Computed values

- dried a-SiO₂ with strained, exposed Si atoms and 1.4 free OH groups per nm², C atom (bonded to 3 H and N; C-N 1.50 Å) of intact adsorbed Hf(NEtMe)4, coverage 0.69 × 10¹⁴ cm⁻²: PBEsol ΔSCF on r2SCAN+rVV10 geometries (remark: not checked against measurements; one small patch, and a learned potential made the glass; the surface is metastable, as it has a lower form; at best metastable, as a reacted form is lower) core-level C 1s binding-energy shift (relative to C bonded to 3 H and N in gaseous Hf(NEtMe)4, a mean over 4 such atoms) 0.77 eV